compound, case, method, remark, result
pristine Ir(111) surface, "reaction BCl3 → BCl2* + Cl* (dissociative adsorption), lateral cell area of 1.02 nm²", r²SCAN+rVV10, not checked against measurements, "adsorption energy prior to reaction, negative for binding -1.37 eV; energy of the product relative to the separated reactants -1.71 eV; reaction energy for the lowest-energy site found, from separated reactants to product -1.92 eV"
α-cristobalite SiO2(101) with 4.9 single silanols per nm², "reaction O-SiH(NMe2)2* + OH → O-Si(NMe2)2(OH)* + H (ligand's substitution by a radical; following O-H* + SiH(NMe2)3 → O-SiH(NMe2)2* + HNMe2; the grafted Si is bonded to one O of the surface), 1.63 nm² cell", ωB97M-V//r²SCAN+rVV10, not checked against measurements; the surface has already gained unpaired spins, "adsorption energy prior to reaction, negative for binding -1.42 eV"
clean Si(001)-2×1, "reaction NH3(g) → NH2* + H* (dissociative adsorption; NH2 goes to the Si atom and H to the Ge atom) at neighbouring atoms of two dimers in one row (bare Si and bare Ge), 2.36 nm² cell", rev-vdW-DF2//r²SCAN+rVV10, not checked against measurements; the adsorbed state is at another site, "adsorption energy prior to reaction, negative for binding -1.49 eV"
"Si(001)-(2×1):H surface, apart from the reacting sites", "reaction Si2H6(g) → SiH3* + SiH3* (dissociative adsorption) at neighbouring atoms of two dimers in one row (bare Si and bare Si), lateral cell area of 2.36 nm²", r²SCAN+rVV10, not checked against measurements, "adsorption energy prior to reaction, negative for binding -0.38 eV; energy of the product relative to the separated reactants -2.74 eV"
bare RuO2(110) facet, "reaction HfCl4 → HfCl3* + Cl* (dissociative adsorption), lateral cell area of 1.18 nm²", RPBE//r²SCAN+rVV10, not checked against measurements; its electronic state is in doubt; r2SCAN+rVV10's magnetism here may be an artefact, "adsorption energy prior to reaction, negative for binding -1.10 eV; energy of the product relative to the separated reactants -0.98 eV; reaction energy for the lowest-energy site found, from separated reactants to product -1.83 eV"
clean wurtzite ZnO(10-10) surface, "etch step CH3Cl(g) → CH3 (on 1 O) + Cl (on 2 Zn) (CH3Cl breaking its C-Cl bond), 1.34 nm² slab model", r²SCAN+rVV10, not checked against measurements, pre-reaction adsorption energy (negative = favorable) -0.77 eV; E(product) − E(separated reactants) -1.63 eV
pristine Ru(0001) surface, "reaction H2 → H* + H* (dissociative adsorption), lateral cell area of 1.01 nm²", RPBE//r²SCAN+rVV10, not checked against measurements, "adsorption energy prior to reaction, negative for binding -0.27 eV; energy of the product relative to the separated reactants -0.87 eV; reaction energy for the lowest-energy site found, from separated reactants to product -0.93 eV"
"clean Ge(001)-(2×1) surface, ε_xx = ε_yy = −3.0%", "reaction SiHCl3(g) → SiHCl2* + Cl* (dissociative adsorption; the two halves go to the two atoms of one dimer) at whichever two nearby dimer atoms give the lowest path (bare Ge and bare Ge), lateral cell area of 2.41 nm²", HSE06-D3(BJ)//r²SCAN+rVV10, not checked against measurements, "adsorption energy prior to reaction, negative for binding -0.55 eV; energy of the product relative to the separated reactants -1.84 eV"
α-AlF3(01-12) at its sixfold site, "ligand transfer F* + SiCl4 → Cl* + SiFCl3, which hands Cl to a top Al atom (originally bonded to 6 F), 1.92 nm² cell", rev-vdW-DF2//r²SCAN+rVV10, not checked against measurements, "pre-reaction adsorption energy, negative for a bound state -0.52 eV; energy of reaction between the separated reactants and the separated products -0.13 eV; reaction energy before product desorption, relative to the separated reactants -0.99 eV; ΔE_des of the gaseous product 0.85 eV"
"GaN (10-10) surface, no adsorbates", "etch step *GaCl + Cl2(g) → *GaCl-Cl + Cl (on 1 N) (Cl2 splitting its Cl-Cl bond; once the site has reacted with 1 Cl2), A = 0.99 nm² per surface cell", rev-vdW-DF2//r²SCAN+rVV10, not checked against measurements, "pre-reaction adsorption energy, negative for a bound state -0.75 eV"
pristine amorphous InGaZnO4, "etch step *InF + HF(g) → *InF-F + H (on 1 O) (HF splitting its H-F bond; once the site has reacted with 1 HF), at a site with one In that starts bonded to O at 1.98, O at 2.07, O at 2.15, O at 2.56 and F at 2.09 Å, 1.16 nm² cell", RPBE//r²SCAN+rVV10, not checked against measurements; one patch of a glass that a learned potential made, pre-reaction adsorption energy (negative = favorable) -0.99 eV; E(product) − E(separated reactants) -1.21 eV
bare Rh(111), "reaction HfCl4 → HfCl3* + Cl* (dissociative adsorption), 0.99 nm² cell", rev-vdW-DF2//r²SCAN+rVV10, not checked against measurements; its electronic state is in doubt; r2SCAN+rVV10's magnetism here may be an artefact, "adsorption energy prior to reaction, negative for binding -2.13 eV; energy of the product relative to the separated reactants -1.99 eV; reaction energy for the lowest-energy site found, from separated reactants to product -2.08 eV"
(2×1) structure of the clean Si0.75Ge0.25(001) surface, "reaction SiH4(g) → SiH3* + H* (dissociative adsorption) at the two atoms of one dimer (bare Si and bare Si), lateral cell area of 2.41 nm²", rev-vdW-DF2//r²SCAN+rVV10, not checked against measurements; one random arrangement of the alloy, "adsorption energy prior to reaction, negative for binding -0.36 eV; energy of the product relative to the separated reactants -1.98 eV"
β-Si3N4(0001) with a NH2 coverage of 6.0 nm⁻² and a NH coverage of 6.0 nm⁻², "etch step (*N)2SiF2 + H2O(g) → (*N)SiF2(OH) + *NH (H2O breaking the Si-N back bond; once the site has reacted with 1 HF; the site also has a dative bond to *NH2), A = 1.50 nm² per surface cell", r²SCAN+rVV10, not checked against measurements, "pre-reaction adsorption energy, negative for a bound state -0.62 eV; E(product) − E(separated reactants) -0.68 eV"
"Si(001)-(2×1):H surface, apart from the reacting sites", "reaction Si2H6(g) → SiH3* + SiH3* (dissociative adsorption; SiH3 goes to the Si atom and SiH3 to the Ga atom) at the two atoms of one dimer (bare Si and bare Ga), lateral cell area of 2.36 nm²", HSE06-D3(BJ)//r²SCAN+rVV10 with a CCSD(T) cluster correction, not checked against measurements, "adsorption energy prior to reaction, negative for binding -0.49 eV"
"fluorinated bixbyite In2O3(111), with 3.4 F per nm²", "ligand transfer F* + SOCl2 → Cl* + SOFCl, which hands Cl to a top In atom (originally bonded to 3 O and 3 F), 1.78 nm² cell", RPBE//r²SCAN+rVV10, not checked against measurements, "pre-reaction adsorption energy, negative for a bound state 0.24 eV; reaction energy before product desorption, relative to the separated reactants 1.41 eV; reaction energy from the separated reactants to the separated products, in the surface's lowest form found -0.17 eV"
amorphous Al2O3 with 7.2×10¹⁴ F atoms/cm², "ligand transfer F* + HCl → Cl* + HF, which hands Cl to a top Al atom (originally bonded to 2 O and 2 F), A = 1.11 nm² per surface cell", r²SCAN+rVV10, "not checked against measurements; one patch of a glass that a learned potential made; the surface is metastable, as it has a lower form", "pre-reaction adsorption energy, negative for a bound state -0.60 eV; energy of reaction between the separated reactants and the separated products 0.24 eV; reaction energy before product desorption, relative to the separated reactants -0.24 eV; ΔE_des of the gaseous product 0.48 eV"
"clean Si0.25Ge0.75(001)-(2×1) surface, pseudomorphically strained to Si (−3.0% strain)", "reaction SiH4(g) → SiH3* + H* (dissociative adsorption) at the two atoms of one dimer (bare Si and bare Si), lateral cell area of 2.36 nm²", rev-vdW-DF2//r²SCAN+rVV10, not checked against measurements; one random arrangement of the alloy, "adsorption energy prior to reaction, negative for binding -0.29 eV; energy of the product relative to the separated reactants -1.89 eV"
fluorinated monoclinic ZrO2(-111) surface at a F coverage of 18.0 nm⁻², "ligand transfer F* + Hhfac → hfac* + HF, which hands hfac to a top Zr atom (originally bonded to 5 F and 3 O), A = 1.33 nm² per surface cell", rev-vdW-DF2//r²SCAN+rVV10, "not checked against measurements; the starting site has a lower form; the surface is metastable, as it has a lower form", "pre-reaction adsorption energy, negative for a bound state -0.52 eV; energy of reaction between the separated reactants and the separated products 0.11 eV; reaction energy before product desorption, relative to the separated reactants 0.63 eV"
AlN(10-10) passivated with one NH2 group per top-layer Al and one H atom per top-layer N, "reaction N-AlMe(OiPr)* + NH2 → N-Al(OiPr)(CH2)* + NH3 (hydrogen abstraction by a radical; following N-H* + AlMe2(OiPr) → N-AlMe(OiPr)* + CH4; the grafted Al is bonded to one N and one NH2 of the surface), lateral cell size 0.93 nm²", rev-vdW-DF2//r²SCAN+rVV10, not checked against measurements; no other adsorption site was searched, adsorption energy prior to reaction (negative values indicate binding) -0.25 eV
clean Si(001)-(2×1) surface with a nearby P atom in the nearest equivalent top site without a bond to the reaction site, "reaction SiH2Cl2(g) → SiHCl2* + H* (dissociative adsorption) at the two atoms of one dimer (bare Si and bare Si), lateral cell area of 2.36 nm²", HSE06-D3(BJ)//r²SCAN+rVV10, not checked against measurements, "adsorption energy prior to reaction, negative for binding -0.64 eV; energy of the product relative to the separated reactants -2.56 eV"
"fluorinated β-Ga2O3(010), with 11.6 F per nm²", "ligand transfer F* + GaCl3 → Cl* + GaFCl2, which hands Cl to a top Ga atom (originally bonded to 3 F and 2 O), 1.37 nm² cell", ωB97M-V//r²SCAN+rVV10, "not checked against measurements; the surface is metastable, as it has a lower form", "pre-reaction adsorption energy, negative for a bound state -1.91 eV; reaction energy before product desorption, relative to the separated reactants -1.49 eV"
hydroxylated monoclinic HfO2(001) surface with a bridging OH density of 7.6 nm⁻², "reaction O-Hf(C5H5)(NMe2)2* + H2O → O-Hf(C5H5)(NMe2)(OH)* + HNMe2 (co-reactant's ligand exchange; following O-H* + HfCp(NMe2)3 → O-Hf(C5H5)(NMe2)2* + HNMe2; the grafted Hf is bonded to two O and one OH of the surface), lateral cell area of 1.06 nm²", r²SCAN+rVV10, not checked against measurements, "adsorption energy prior to reaction, negative for binding -0.98 eV; E(separated products) − E(separated reactants) -0.48 eV; energy of reaction from isolated reactants to isolated products, at the best site identified -1.33 eV; reaction energy ΔE, separated reactants → adsorbed products (before desorption) -1.34 eV; energy of desorption of the gaseous product 0.86 eV"
clean (111) surface of bixbyite Y2O3, "ligand transfer O* + Hacac → O-H* + acac*, which hands acac to a top Y atom (originally bonded to 5 O), A = 1.94 nm² per surface cell", rev-vdW-DF2//r²SCAN+rVV10, not checked against measurements, "pre-reaction adsorption energy, negative for a bound state -1.40 eV; E(product) − E(separated reactants) -2.21 eV; reaction energy (from the separated reactants to the product, in the surface's lowest form found) -2.82 eV"
"(-111) crystal plane of beta-phase ZrF4, as a surface", "ligand transfer F* + Si(CH3)4 → CH3* + SiF(CH3)3, which hands CH3 to a top Zr atom (originally bonded to 6 F), A = 1.80 nm² per surface cell", r²SCAN+rVV10, not checked against measurements, "pre-reaction adsorption energy, negative for a bound state -0.50 eV; energy of reaction between the separated reactants and the separated products 0.80 eV; reaction energy before product desorption, relative to the separated reactants -0.05 eV; ΔE_des of the gaseous product 0.86 eV"
clean InP(110) surface, "reaction H2S(g) → SH* + H* (dissociative adsorption; SH goes to the In atom and H to the P atom) at two top atoms that surface each other across a trough (bare In and bare P), lateral cell size 1.47 nm²", RPBE//r²SCAN+rVV10, not checked against measurements, adsorption energy prior to reaction (negative values indicate binding) -0.32 eV; energy of reaction from isolated reactants to product -0.38 eV
(0001) surface of LaF3, "ligand transfer F* + Sn(acac)2 → acac* + SnF(acac), which hands acac to a top La atom (originally bonded to 9 F), A = 1.33 nm² per surface cell", r²SCAN+rVV10, not checked against measurements, "pre-reaction adsorption energy, negative for a bound state -1.53 eV; reaction energy before product desorption, relative to the separated reactants -1.17 eV"
stepped H-terminated 4H-SiC(0001) surface with bilayer-high steps, "reaction SiH2(g) + H* → SiH3* (insertion in a surface bond) at a surface C atom at a step's edge, lateral cell area of 2.62 nm²", RPBE//r²SCAN+rVV10, not checked against measurements; a structure isn't fully relaxed, "adsorption energy prior to reaction, negative for binding 0.18 eV; energy of the product relative to the separated reactants -1.64 eV"
Si(001)-2×1 with H background coverage around the reaction site and one As surface atom at the nearest like site not bonded to that site, "reaction Ge2H6(g) → GeH3* + GeH3* (dissociative adsorption) at the two atoms of one dimer (bare Si and bare Si), no H on As, 2.36 nm² surface cell", r²SCAN+rVV10, not checked against measurements, "adsorption energy prior to reaction, negative for binding -0.55 eV; energy of the product relative to the separated reactants -2.69 eV"